First-principles data

MnRuO4(010) slab in Cmmm, 9.6 Å film
functional: DFT (PBE)
remark: doubtful: the cells may be in different spin or electronic states, so their differences needn't come from the stated change
net spin moment: 0.54 μB/atom

Cd5Se2Te3 in Cm, (010) surface, 6.9 Å film
functional: DFT-LDA
E_vac − E_VBM: 5.60 eV

AlIn4P4Sb(010) slab in Cm, 6.3 Å film
functional: DFT (PBE)
E_vac − E_VBM: 5.15 eV

hafnium monosilicide, thin film exposing the (001) face, about 8 Å thick, with Pd for the outermost Hf
functional: DFT (PBE)
mean nearest-neighbour (NN) spacing: 2.515 Å
height difference Δz between the highest and lowest atoms: 6.846 Å
shortest interatomic distance between a substituted site and the remainder of the film: 2.390 Å

CdHgSTe in P3m1, neutral Cd vacancy, under +0.8% of biaxial strain in the (0001) plane (on the ordered crystal's own axes), 36-atom cell, from the pure elements
functional: PET-OMat-S (machine-learned potential)
energy of formation: 1.89 eV

SnGe4Si7 in P1, substitutional arsenic on the germanium site (site 1 of 4), 1 in 8
functional: PW91
remark: doubtful: it includes the strain energy of another functional's geometry
substitutional energy: 0.18 eV

ZrHfGe2O8 in I-4, substitutional gallium on the germanium site (site 2 of 2), 1 in 4
functional: HSE03
theoretical width of the largest electronic gap close to E_F: 5.236 eV
theoretical E_gap (HOMO-LUMO): 0.000 eV
net spin magnetisation per cell: 1 μB
maximum local spin moment: 0.139 μB

aluminum thiophosphate(100) slab in I-4, 5.5 Å film
functional: r2SCAN meta-GGA
electron affinity: 3.15 eV

NiPtTe2 in R3m
functional: MACE-MPA-0 (machine-learned potential)
lowest optical-branch frequency at the BZ center (negative for an imaginary mode): 69.93 cm-1

boron nitride in P-6m2, neutral interstitial nitrogen, 36-atom cell
functional: DFT (PBE)
net spin magnetisation per cell: 0.999 μB
maximum local spin moment: 0.202 μB

AlInSc4N6 in Cm, neutral scandium monovacancy (site 3 of 4), 36-atom cell
functional: DFT (PBE)
remark: doubtful
net spin magnetisation per cell: 0.433 μB
maximum local spin moment: 0.053 μB

Co2Mo in Fd-3m, substitutional copper on the cobalt site, 1 in 16
functional: DFT (PBEsol)
remark: doubtful
net spin magnetisation per cell: 5.287 μB

ordered SnS0.5Se1.5 in Pm, neutral antisite tin on the sulfur sublattice, 24-atom cell, from the pure elements
functional: PBE+D3(BJ)
energy of formation: 1.29 eV

MoWN(110) slab in P2/m, 7.4 Å film
functional: DFT (PBE)
mean nearest-neighbour (NN) spacing: 2.099 Å
slab thickness d between the centres of the outermost atoms: 5.687 Å
minimum atomic pair distance r_min: 2.050 Å

SnHfS4 in C2/m, two-dimensional structure, 2 layers
functional: DFT (PBEsol)
electron affinity: 6.19 eV

Li3Cd in Fm-3m, (110) surface, 4.7 Å film
functional: PBEsol+D3
N(E) within ~0.2 eV of E_F: 0.583 states/eV per atom

Nb2CAs MAX phase in P63/mmc, substitutional boron on the carbon site, 25% B
functional: DFT (PBE)
N(E) within ~0.4 eV of E_F: 0.316 states/eV per atom

MnFe5 in P2/m
functional: DFT (PBEsol)
E_f: 0.03 eV atom⁻¹

SnCd5 in R32
functional: DFT (PBEsol)
N(E) within ~0.4 eV of E_F: 0.374 states/eV per atom

HgPbSeTe in P63mc, two-dimensional structure, 1 layer
functional: HSEsol
theoretical bandgap energy: 1.03 eV

ScCd3 in P63/mmc, (0001) surface, 9.8 Å film
functional: DFT (PBE)
specific surface energy: 0.77 J/m2

copper vanadium selenide in P-43m, neutral interstitial selenium, 32-atom cell, from the pure elements
functional: PET-OMat-S (machine-learned potential)
energy of formation: 2.06 eV

Zr2Al4C5 in R-3m, substitutional cadmium on the aluminum site (site 2 of 2), 8.33% Cd
functional: AM05
N(E) within ~0.4 eV of E_F: 0.194 states/eV per atom

HfSn2Ge3Si2O16 in Pmm2
functional: HSE06@PBE
theoretical bandgap energy: 3.64 eV

InBi in F-43m, (110) surface, 19.4 Å film
functional: r2SCAN meta-GGA
remark: doubtful
N(E) within ~0.2 eV of E_F: 0.033 states/eV per atom

ZnCdMg6O8 in P4/mmm, neutral antisite zinc on the magnesium sublattice (site 2 of 3), 32-atom cell
functional: HSE06@PBE
theoretical width of the largest electronic gap close to E_F: 2.611 eV
theoretical E_gap (HOMO-LUMO): 2.611 eV

BiSbTe3 in Cm
functional: PBE+D3(BJ)
remark: doubtful
N(E) within ~0.2 eV of E_F: 0.047 states/eV per atom

ordered GaSe0.5S0.5(100) slab in Pmn21, 3.7 Å film
functional: DFT (PBEsol)
specific surface energy: 0.27 J/m2

FeCoB in Ima2, under +1.5% of biaxial strain in the (001) plane ({100} on the underlying tetragonal axes)
functional: DFT (PBEsol)
N(E) within ~0.4 eV of E_F: 0.816 states/eV per atom
spin polarization near the Fermi level: -32.04 %
maximum local spin moment: 1.937 μB

Pb3SnO4 in Pm, sheet, 1 layer
functional: PBE+D3(BJ)
remark: doubtful
electron affinity: 2.62 eV

RuB2-type osmium diboride(100) slab, 8.6 Å film
functional: MS2
N(E) within ~0.2 eV of E_F: 0.233 states/eV per atom

chalcopyrite magnesium silicon arsenide
functional: DFT (PBEsol)
atomic volume: 23.3 Å^3/atom